First-principles data

According to r2SCAN, an O atom (bonded to 1 In and 2 Ga; 2.65 Å from the defect) at an O vacancy holding one H (charge +1; as H on metal; the missing O was bonded to 2 In and 1 Ga; nearest metals Ga at 2.0 Å, In at 2.1 Å, In at 2.7 Å, Ga at 3.0 Å and Zn at 3.3 Å) in amorphous InGaZnO4 of low density (5.53 g/cm³) (remark: such values missed their lab check; a learned potential made the glass) has a C_Q (e²qQ/h) of ¹⁷O of 5.54 MHz and an asymmetry η$_Q$ of the quadrupole coupling tensor of 0.17.
At the r2SCAN level, an O atom (bonded to 3 In; 2.97 Å from the defect) at interstitial H (charge -1; as a hydroxyl; nearest metals In at 2.6 Å, In at 2.6 Å, In at 2.7 Å, Ga at 2.8 Å and In at 2.8 Å) in amorphous In-Ga-Zn-O (In:Ga:Zn = 2:2:1) (remark: such values missed their lab check; a learned potential made the glass; it may ionize in a larger cell; metals trap two of the electrons, and in HSE06 such forms are almost never as stable as charge +1) shows a C_Q (e²qQ/h) of ¹⁷O of 4.18 MHz and an asymmetry η$_Q$ of the quadrupole coupling tensor of 0.51.
At the r2SCAN level, an O atom (bonded to 2 In and 1 Ga at 1.86 to 2.08 Å) in amorphous In-Ga-Zn oxide (In:Ga:Zn = 3:1:1) (defect-free, quenched sample 1) (remark: such values missed their lab check; a learned potential made the glass) shows a C_Q (e²qQ/h) of ¹⁷O of 5.40 MHz and an asymmetry η$_Q$ of the quadrupole coupling tensor of 0.35.
At the HSE06 on r2SCAN geometries level, an O atom (bonded to 2 Ga and 1 Zn; 2.77 Å from the defect) at an O vacancy (charge +2; the missing O was bonded to 1 Ga and 3 Zn; nearest metals Zn at 2.2 Å, Zn at 2.4 Å, Ga at 2.4 Å, Zn at 2.6 Å and Ga at 3.1 Å) in amorphous In-Ga-Zn-O (In:Ga:Zn = 1:1:4) (remark: such values missed their lab check; a learned potential made the glass) shows a C_Q (e²qQ/h) of ¹⁷O of 5.18 MHz.
At the r2SCAN level, an O atom (bonded to 1 In and 3 Zn; to 4 Zn without the defect; 3.23 Å from the defect) at an O vacancy holding two H (charge +2; as one H on metal and a hydroxyl; the missing O was bonded to 1 In and 3 Zn; nearest metals Zn at 1.9 Å, Zn at 1.9 Å, In at 2.4 Å, Zn at 2.5 Å and Zn at 3.0 Å) in In-Zn-O in the amorphous phase (In:Zn at. ratio 1:3) (remark: such values missed their lab check; a learned potential made the glass) shows a C_Q (e²qQ/h) of ¹⁷O of -2.18 MHz and an asymmetry η$_Q$ of the quadrupole coupling tensor of 0.41.
At the HSE06 on r2SCAN geometries level, an O atom (bonded to 1 Ga and 2 Zn; to 1 Ga and 3 Zn without the defect; 3.98 Å from the defect) at interstitial H (charge +1; as a hydroxyl; nearest metals Zn at 2.5 Å, Zn at 2.7 Å, Zn at 2.8 Å, Ga at 2.8 Å and Ga at 3.1 Å) in Ga-Zn-O in the amorphous phase (Ga:Zn at. ratio 1:2) (remark: such values missed their lab check; a learned potential made the glass; includes a lasting rearrangement of the glass) shows a C_Q (e²qQ/h) of ¹⁷O of -3.59 MHz.
According to r2SCAN, an O atom (bonded to 1 In and 2 Ga; 3.34 Å from the defect) at interstitial H (charge -1; as a hydroxyl; nearest metals Ga at 2.3 Å, In at 2.5 Å, In at 2.8 Å, In at 3.1 Å and In at 3.4 Å) in amorphous In-Ga oxide (In:Ga = 1:1) (remark: such values missed their lab check; a learned potential made the glass; metals trap two of the electrons, and in HSE06 such forms are almost never as stable as charge +1; includes a lasting rearrangement of the glass) has a C_Q (e²qQ/h) of ¹⁷O of 5.94 MHz and an asymmetry η$_Q$ of the quadrupole coupling tensor of 0.23.
At the r2SCAN level, an O atom (bonded to 1 In, 1 Ga and 1 Zn at 1.81 to 2.22 Å) in amorphous In-Ga-Zn-O (In:Ga:Zn = 3:1:2) (no defects, quench #5) (remark: such values missed their lab check; a learned potential made the glass; the sign means little, as η is near 1) shows a C_Q (e²qQ/h) of ¹⁷O of -3.50 MHz and an asymmetry η$_Q$ of the quadrupole coupling tensor of 0.96.
At the LAK on r2SCAN geometries level, an O atom (bonded to 2 Ga and 1 Zn; 2.87 Å from the defect) at an O vacancy holding one H (charge +1; as H on metal; the missing O was bonded to 2 In and 1 Ga; nearest metals Ga at 1.6 Å, In at 2.1 Å, In at 2.9 Å, In at 3.1 Å and Ga at 3.2 Å) in amorphous In-Ga-Zn-O (In:Ga:Zn = 4:2:3) (remark: such values missed their lab check; a learned potential made the glass) shows a C_Q (e²qQ/h) of ¹⁷O of 4.30 MHz.
According to HSE06 on r2SCAN geometries, an O atom (bonded to 4 Zn at 1.91 to 2.03 Å) in amorphous Ga-Zn oxide (Ga:Zn = 1:5) (defect-free, quenched sample 2) (remark: such values missed their lab check; a learned potential made the glass) has a C_Q (e²qQ/h) of ¹⁷O of 2.13 MHz.
According to r2SCAN, an O atom (bonded to 2 In, 1 Ga and 1 Zn at 1.82 to 2.44 Å) in amorphous In-Ga-Zn-O (In:Ga:Zn = 2:1:1) (no defects, quench #2) (remark: such values missed their lab check; a learned potential made the glass) has a C_Q (e²qQ/h) of ¹⁷O of 4.81 MHz and an asymmetry η$_Q$ of the quadrupole coupling tensor of 0.36.
At the r2SCAN level, an O atom (bonded to 3 Ga; 3.95 Å from the defect) at interstitial H (charge -1; as H on metal; nearest metals Ga at 1.5 Å, Ga at 2.9 Å, Ga at 2.9 Å, Ga at 3.0 Å and Ga at 3.0 Å) in amorphous-phase Ga$_2$O$_3$ (remark: such values missed their lab check; a learned potential made the glass; usually not the lowest form at this charge; includes a lasting rearrangement of the glass) shows a C_Q (e²qQ/h) of ¹⁷O of 6.36 MHz and an asymmetry η$_Q$ of the quadrupole coupling tensor of 0.22.
According to r2SCAN, an O atom (bonded to 2 In and 2 Zn at 1.95 to 2.22 Å) in amorphous In-Ga-Zn oxide (In:Ga:Zn = 1:3:6) (defect-free, quenched sample 4) (remark: such values missed their lab check; a learned potential made the glass) has a C_Q (e²qQ/h) of ¹⁷O of 1.99 MHz and an asymmetry η$_Q$ of the quadrupole coupling tensor of 0.42.
At the r2SCAN level, an O atom (bonded to 3 In and 1 Zn at 2.05 to 2.20 Å) in In-Zn-O in the amorphous phase (In:Zn at. ratio 1:1) (no defects, quench #2) (remark: such values missed their lab check; a learned potential made the glass) shows a C_Q (e²qQ/h) of ¹⁷O of 1.27 MHz and an asymmetry η$_Q$ of the quadrupole coupling tensor of 0.24.
According to HSE06 on r2SCAN geometries, an O atom (neighbours Ga at 1.87 Å (which has 4 O), Zn at 2.01 Å (4 O), In at 2.09 Å (5 O); 2.37 Å from the defect) at an O vacancy (charge +2; the missing O was bonded to 2 In and 1 Zn; nearest metals Zn at 2.1 Å, In at 2.4 Å, In at 2.4 Å, Zn at 3.0 Å and In at 3.3 Å) in amorphous In-Ga-Zn-O (In:Ga:Zn = 5:1:6) (remark: such values missed their lab check; a learned potential made the glass; includes a lasting rearrangement of the glass) has a C_Q (e²qQ/h) of ¹⁷O of 2.65 MHz and an asymmetry η$_Q$ of the quadrupole coupling tensor of 0.59.
At the LAK on r2SCAN geometries level, an O atom (bonded to 1 In, 1 Ga and 1 Zn; 3.69 Å from the defect) at interstitial H (charge -1; as a hydroxyl; nearest metals Ga at 2.5 Å, Zn at 2.8 Å, In at 2.9 Å, Ga at 3.0 Å and Zn at 3.3 Å) in amorphous In-Ga-Zn oxide (In:Ga:Zn = 1:1:2) (remark: such values missed their lab check; a learned potential made the glass; metals trap two of the electrons, and in HSE06 such forms are almost never as stable as charge +1; includes a lasting rearrangement of the glass; the sign means little, as η is near 1) shows a C_Q (e²qQ/h) of ¹⁷O of -5.04 MHz.
According to r2SCAN, an O atom (bonded to 2 Ga and 1 Zn at 1.83 to 1.95 Å) in amorphous In-Ga-Zn-O (In:Ga:Zn = 1:3:2) (no defects, quench #2) (remark: such values missed their lab check; a learned potential made the glass) has a C_Q (e²qQ/h) of ¹⁷O of 5.08 MHz and an asymmetry η$_Q$ of the quadrupole coupling tensor of 0.36.
According to LAK on r2SCAN geometries, an O atom (bonded to 3 Ga; 3.57 Å from the defect) at interstitial H (charge -1; as H on metal; nearest metals In at 1.8 Å, In at 1.9 Å, Ga at 2.8 Å, Ga at 3.0 Å and Ga at 3.7 Å) in In-Ga-O in the amorphous phase (In:Ga at. ratio 3:1) (remark: such values missed their lab check; a learned potential made the glass; usually not the lowest form at this charge) has a C_Q (e²qQ/h) of ¹⁷O of 3.37 MHz.
According to HSE06 on r2SCAN geometries, an O atom (bonded to 1 In and 2 Ga; 2.48 Å from the defect) at interstitial H (charge -1; as H on metal; nearest metals Ga at 1.8 Å, In at 1.9 Å, In at 2.7 Å, Ga at 2.9 Å and Ga at 3.4 Å) in amorphous In-Ga oxide (In:Ga = 1:2) (remark: such values missed their lab check; a learned potential made the glass; usually not the lowest form at this charge) has a C_Q (e²qQ/h) of ¹⁷O of 4.17 MHz.
According to LAK on r2SCAN geometries, an O atom (bonded to 3 In and 1 Zn; 3.75 Å from the defect) at interstitial H (charge +1; as a hydroxyl; nearest metals Zn at 2.2 Å, In at 2.5 Å, In at 2.5 Å, Zn at 2.7 Å and In at 2.8 Å) in amorphous In-Zn oxide (In:Zn = 5:1) (remark: such values missed their lab check; a learned potential made the glass) has a C_Q (e²qQ/h) of ¹⁷O of 1.66 MHz.
At the r2SCAN level, an O atom (neighbours Ga at 1.91 Å (which has 4 O), Ga at 1.91 Å (4 O), Zn at 2.01 Å (3 O), Zn at 2.14 Å (4 O); 2.68 Å from the defect) at an O vacancy holding one H (charge +1; as H on metal; the missing O was bonded to 1 Ga and 3 Zn; nearest metals Zn at 1.7 Å, Zn at 1.8 Å, Zn at 2.6 Å, Ga at 3.2 Å and Ga at 3.2 Å) in Ga-Zn-O in the amorphous phase (Ga:Zn at. ratio 1:1) (remark: such values missed their lab check; a learned potential made the glass; includes a lasting rearrangement of the glass) shows a C_Q (e²qQ/h) of ¹⁷O of 2.62 MHz and an asymmetry η$_Q$ of the quadrupole coupling tensor of 0.84.
According to r2SCAN, an O atom (bonded to 3 In at 2.09 to 2.15 Å) (the higher in coupling of 2 such) in amorphous-phase In$_2$O$_3$ (no defects, quench #2) (remark: such values missed their lab check; a learned potential made the glass) has a C_Q (e²qQ/h) of ¹⁷O of 4.57 MHz and an asymmetry η$_Q$ of the quadrupole coupling tensor of 0.27.